DFT results

With WC, we obtain for BeZnGe<sub>2</sub>N<sub>4</sub> (Ama2, orthorhombic) (remark: doubtful: it includes the strain energy of another functional's geometry) an energy relative to the ordered I-4 structure of 65.66 meV atom⁻¹.

Calculations on Li<sub>2</sub>TlGaSe<sub>4</sub> (Fmm2, orthorhombic) with LDA (remark: doubtful: it includes the strain energy of another functional's geometry) yield an energy relative to the ordered I-4 structure of 7.587 meV atom⁻¹.

With PET-MAD-S 1.6 (machine-learned potential), we obtain for Li2InBS4 (Fmm2) an energy relative to the ordered I-4 structure of 19.16 meV atom⁻¹.

With SCAN+rVV10, we obtain for CaMgPb<sub>2</sub>P<sub>4</sub> (I-42m, tetragonal) (remark: doubtful: it includes the strain energy of another functional's geometry) an energy relative to the ordered I-4 structure of 25.35 meV atom⁻¹.

With MS2, we obtain for CuAgAl<sub>2</sub>Te<sub>4</sub> (Ama2, orthorhombic) (remark: doubtful: it includes the strain energy of another functional's geometry) an energy relative to the ordered I-4 structure of 62.32 meV atom⁻¹.

With LDA, we obtain for orthorhombic ordered MgSe0.25S0.25Te0.5 (Ama2) (remark: doubtful: it includes the strain energy of another functional's geometry) an energy relative to the ordered I-4 structure of 19.91 meV atom⁻¹.

Calculations on CuHg<sub>2</sub>GaS<sub>4</sub> (Ama2, orthorhombic) with BEEF-vdW (remark: doubtful: it includes the strain energy of another functional's geometry) yield an energy relative to the ordered I-4 structure of 13.33 meV atom⁻¹.

With PBEsol+D3, we obtain for SnGe<sub>2</sub>C<sub>4</sub>Si (Aem2, orthorhombic) (remark: doubtful: it includes the strain energy of another functional's geometry) an energy relative to the ordered I-4 structure of 5.409 meV atom⁻¹.

With LDA, we obtain for CuGaSiSe<sub>4</sub> (Aem2, orthorhombic) (remark: doubtful: it includes the strain energy of another functional's geometry) an energy relative to the ordered I-4 structure of 40.34 meV atom⁻¹.

Calculations on InGaAlTe<sub>4</sub> (P-4, tetragonal) (67% unlike-species pairs, P-4 ordering) with HSE (remark: doubtful: it includes the strain energy of another functional's geometry) yield an energy relative to the ordered I-4 structure of 8.061 meV atom⁻¹.

Calculations on Al4Si2SeS (Aem2) with PBE0 (remark: doubtful: it includes the strain energy of another functional's geometry) yield an energy relative to the ordered I-4 structure of 33.35 meV atom⁻¹.

With r²SCAN, we obtain for LiAgScAlSe<sub>4</sub> (Aem2, orthorhombic) an energy relative to the ordered I-4 structure of 55.17 meV atom⁻¹.

Calculations on MgZnSn<sub>2</sub>As<sub>4</sub> (Fmm2, orthorhombic) with MS-PBEl (remark: doubtful: it includes the strain energy of another functional's geometry) yield an energy relative to the ordered I-4 structure of 8.716 meV atom⁻¹.

With SG4, we obtain for Ga2Sn4BiAs (Aem2) (remark: doubtful: it includes the strain energy of another functional's geometry) an energy relative to the ordered I-4 structure of 7.714 meV atom⁻¹.

With PET-MAD-S 1.6 (machine-learned potential), we obtain for Cu<sub>2</sub>ZnSnS<sub>4</sub> (Aem2, orthorhombic) an energy relative to the ordered I-4 structure of 85.29 meV atom⁻¹.

With SCAN+rVV10, we obtain for Cu2ZnGeTe4 (Ama2) (remark: doubtful: it includes the strain energy of another functional's geometry) an energy relative to the ordered I-4 structure of 51.55 meV atom⁻¹.